MACE-MPA-0 (machine-learned potential) predicts that Cu$_4$SiGeS$_6$ (P1) has an average volume per atom of 18.2 A^3/atom. PBEsol predicts that a gold dopant on a platinum site (9-fold site) in BaPt$_3$As (C2/c) (sublattice concentration 1/18) has a DOS within ~0.4 eV of E$_F$ of 0.469 states/eV per atom. HSE06 gives Zr2TiN (Immm) a calculated bandgap of 0.00 eV. r2SCAN predicts that a (100) surface slab of TiPt$_8$ (approx. thickness 8 Å, Pd instead of the outermost Pt) has a DOS within ~0.2 eV of E$_F$ of 0.987 states/eV per atom. PBEsol gives Pd$_2$Au$_5$Ag$_2$ (C2/m) a calculated bandgap of 0.00 eV. r2SCAN+D3(BJ) gives a 2D form of HfPtSe$_3$Te (Cm) (number of layers: 2) (remark: doubtful) a workfunction of 4.76 eV. MS0 predicts that Ta substituting for Sc in thortveitite (Sc2Si2O7) (C2/m) (1 in 6) (remark: doubtful: it includes the strain energy of another functional's geometry) has a substitution energy E$_{sub}$ of 6.14 eV. LDA predicts that Ag$_2$GeS$_2$Se (Cmc2$_1$) (remark: doubtful: it includes the strain energy of another functional's geometry) has a formation energy per atom of -0.20 eV/atom. r2SCAN+rVV10 gives a Ru$_2$RhPt(110) slab (P4mm) (7.6 Å slab) a DOS within ~0.2 eV of E$_F$ of 1.230 states/eV per atom. HSE06 gives Cu$_2$SbTe$_3$ (Cc) a calculated bandgap of 0.00 eV. r2SCAN predicts that CuAgIn2Sb2S8 (Imm2) has a formation energy per atom of -0.44 eV/atom. r2SCAN predicts that CrRh$_2$ (P$\bar{6}$2m) has a formation energy per atom of 0.01 eV/atom. HSE06 predicts that TiRhPdGa (I$\bar{4}$m2) has a DOS within ~0.4 eV of E$_F$ of 0.211 states/eV per atom. optB86b-vdW predicts that Zr3Nb2MoN6 (P-6m2) (remark: doubtful: it includes the strain energy of another functional's geometry) has a formation energy per atom of -1.41 eV/atom. r2SCAN+D4+SOC gives an Au$_7$Ag$_2$(0001) slab (P$\bar{3}$1m) (14.2 Å slab) a DOS within ~0.2 eV of E$_F$ of 0.278 states/eV per atom. PBEsol gives a neutral vacancy on the manganese sublattice (11-fold site) in Mn$_7$P$_4$ (P$\bar{6}$m2) (cell size N$_{atoms}$ = 33) a mean outward displacement of first-shell atoms from the defect site of -0.030 Å and a largest displacement of a host atom of 0.095 Å. PET-OMat-S (machine-learned potential) predicts that Zr$_5$S$_4$ (I4/m) has an average volume per atom of 20.4 A^3/atom. r2SCAN predicts that a neutral Al vacancy (site 3 of 3) in InGaAl3N5 (Cm) (30-atom cell) has a mean outward displacement of first-shell atoms from the defect site of 0.257 Å and a largest displacement of a host atom of 0.269 Å. HSEsol gives an antimony dopant on a tin site (site 1 of 4) in SrY$_2$Sn$_9$ (P4/mmm) (sublattice concentration 1/18) a DOS within ~0.4 eV of E$_F$ of 0.430 states/eV per atom. HSE06 gives a Ba$_2$Y$_2$Bi$_2$S(100) slab (I4/mmm) (12.9 Å slab) (remark: doubtful: it includes the strain energy of another functional's geometry) an E$_{surf}$ of 0.55 J m⁻². HSE06 predicts that a CsAu$_2$F$_7$(001) slab (C2/c) (12.6 Å slab) has an electron affinity of 5.08 eV. optB86b-vdW predicts that a sheet of Bi2S2Te (R-3m) (2 layers) has an ionisation energy of 6.31 eV. PBEsol gives a cobalt dopant on a nickel site in ZrNiSi$_2$ (Cmcm) (sublattice concentration 1/8) (remark: doubtful: it relaxed to a cell whose proportions differ from the given one's by over 8%) a substitution energy E$_{sub}$ of -0.06 eV. LDA gives a NbW(001) slab (P4/nmm) (12.9 Å slab) a DOS within ~0.2 eV of E$_F$ of 1.179 states/eV per atom. HSE06 predicts that a neutral As vacancy in In4NP2As (Amm2) (32-atom cell) has a calculated energy of the lowest unoccupied state relative to the highest occupied state of 0.000 eV. r2SCAN+rVV10 gives a Mn$_2$ZrWO$_8$(010) slab (Cmmm) (10.5 Å slab) (remark: not the ground state) a magnetic moment per atom of 0.67 μB/atom. PBEsol gives InSnSe3 (P-1) a bulk modulus K of 25 GPa. r2SCAN predicts that Ag2CdGeTe4 (I-42m) has a calculated energy of the lowest unoccupied state relative to the highest occupied state of 0.089 eV. HSE12s gives Zr$_{10}$ZnCdPb$_6$ (P$\bar{3}$1m) (remark: doubtful: it includes the strain energy of another functional's geometry) an enthalpy of mixing ΔH$_{mix}$ from the P63/mcm end members Zr$_5$CdPb$_3$ and Zr$_5$ZnPb$_3$ of 3.575 meV atom⁻¹. LDA predicts that a neutral vacancy on the lead sublattice (next to 3 S and 3 Se) in Pb$_3$SSe$_2$ (P2$_1$/m) (supercell size: 24 atoms, reference: pure elements) has a defect formation energy of 2.54 eV. PBEsol+DMFT predicts that the (100) surface of Hf2PdGe2 (P4/mbm) (6.5 Å film) has a calculated bandgap of 0.00 eV. LDA gives a TiMnO$_4$(001) slab (P2/c) (4.9 Å slab) (remark: not the ground state) an ionisation energy of 6.57 eV.